Calculated properties

Calculations on Ti–N bond scission by H₃PO₄(aq) in the Ti(OH)₃-NH₂ cluster model of an oxidized Ti nitride surface (with 3 extra explicit water molecules and 1 M etchant, route where the new group first attaches to the metal) with ωB97M-V/SMD//B3LYP-D4 (remark: this method missed its lab check; includes the metal's uptake of water; the metal may hold too few waters) yield a Gibbs free energy change from the separated reactants to the product complex at 25 °C of -51.6 kJ mol⁻¹.
With ωB97M-V/C-PCM//B3LYP-D4, we obtain for the acid-hydrolytic rupture of the Si–N linkage of Si(NH₂)₂F-NHSiH₃ (a molecular model of silicon nitride) by H₃O⁺ in aqueous media (plus 4 explicit H2O, etchant conc. 1 M, proceeding associatively) (remark: this method missed its lab check) a Gibbs free energy change from the separated reactants to the product complex at 25 °C of -103.7 kJ mol⁻¹.
With LC-ωPBE-D3(BJ)/SMD//B3LYP-D4, we obtain for HF₂⁻-induced Si–Si cleavage of Si(OH)₃-SiH₂OH in water (cluster model for Si) (plus 3 explicit H2O, etchant conc. 1 M, proceeding associatively) (remark: this method missed its lab check) a Gibbs free energy change from the separated reactants to the product complex at 25 °C of -113.2 kJ mol⁻¹.
With PBE0-D3(BJ)/SMD//B3LYP-D4, we obtain for Ge-Cl cleavage by H₃PO₄(aq) in Ge(OH)₃-Cl (plus 3 explicit H2O, etchant conc. 1 M, proceeding associatively) (remark: this method missed its lab check) a Gibbs free energy change from the separated reactants to the product complex at 25 °C of 7.0 kJ mol⁻¹.
Calculations on the silicon nitride wet-etch step in which water, aided by H₃PO₄, cleaves the Si-N bond of the model cluster Si(NH₂)₂F-N(SiH₃)₂ in aqueous solution (plus 3 explicit H2O, etchant conc. 1 M, proceeding associatively) with LC-ωPBE-D3(BJ)/SMD//B3LYP-D4 (remark: this method missed its lab check) yield a Gibbs free energy change from the separated reactants to the product complex at 25 °C of -85.2 kJ mol⁻¹.
Calculations on the oxidation reaction between aqueous ethaneperoxoic acid and the germanium-silicon bond of Ge(OSiH₃)₂(SiH₃)-SiH₃ (cluster representation of SiGe with its native oxide on top) (stepwise oxidation mechanism, 3 additional explicit waters, etchant concentration 1 mol/L) with ωB97M-V/C-PCM//B3LYP-D4 (remark: this method missed its lab check) yield a Gibbs free energy change from the separated reactants to the product complex at 25 °C of -440.4 kJ mol⁻¹.
Calculations on the aqueous cleavage of the In-O bond of [In(OH)3-OSi(OH)3]⁻ (a cluster model of a silicate of In) by HF with H3O⁺ (reactants plus 3 explicit H2O, preformed etchant complex conc. 1 M, incoming group attaches to the metal first) with r2SCAN-D4/SMD//B3LYP-D4 (remark: this method missed its lab check; includes the metal's uptake of water; the metal may hold too few waters; forms with a further bridge, which can be much lower, were left out) yield a Gibbs free energy change from the separated reactants to the product complex at 25 °C of -87.3 kJ mol⁻¹.
With PBE0-D3(BJ)/SMD//B3LYP-D4, we obtain for H₂SO₄-mediated Si–O bond hydrolysis in SiF₃–OSi(OH)₃ (SiO₂ cluster model) in water (3 more waters included explicitly, 1 mol dm⁻³ etchant with its components already associated, proceeds associatively) (remark: this method missed its lab check) a Gibbs free energy change from the separated reactants to the product complex at 25 °C of 32.8 kJ mol⁻¹.
Calculations on the breaking of the Y-O bond in a cluster model of Y₂O₃, YCl₂(H₂O)-OY(OH)₂(H₂O), on reaction with HF in the aqueous phase (with 3 extra explicit water molecules and 1 M etchant, route where the new group first attaches to the metal) with r2SCAN-D4/SMD//B3LYP-D4 (remark: this method missed its lab check; includes the metal's uptake of water; the metal may hold too few waters; forms with a further bridge, which can be much lower, were left out) yield a Gibbs free energy change from the separated reactants to the product complex at 25 °C of -95.9 kJ mol⁻¹.
With ωB97M-V/C-PCM//B3LYP-D4, we obtain for the Ge–Si bond-breaking reaction in the etching of SiGe by aqueous HF₂⁻ with NH₄⁺, modeled by the Ge(SiH₃)(OH)₂-SiH₃ cluster (3 more waters included explicitly, 1 mol dm⁻³ etchant with its components already associated, proceeds associatively) (remark: this method missed its lab check) a Gibbs free energy change from the separated reactants to the product complex at 25 °C of -30.9 kJ mol⁻¹.
Calculations on Ge–Si bond cleavage in Ge(SiH₃)(OH)₂-SiH₃ (a cluster model of SiGe) by F⁻ in aqueous solution (1 further explicit water, etchant at 1 mol/L, associative path) with PBE0-D3(BJ)/SMD//B3LYP-D4 (remark: this method missed its lab check; with so few waters the separated reactants lie too high, so the etchant seems too reactive) yield a Gibbs free energy change from the separated reactants to the product complex at 25 °C of 7.7 kJ mol⁻¹.
Calculations on the aqueous cleavage of the Si-Si bond of SiH2(OH)-Si(GeH3)3 (a cluster model of SiGe) by HF2⁻ (3 further explicit waters, etchant at 1 mol/L, associative path) with ωB97M-V/C-PCM//B3LYP-D4 (remark: this method missed its lab check) yield a Gibbs free energy change from the separated reactants to the product complex at 25 °C of -85.7 kJ mol⁻¹.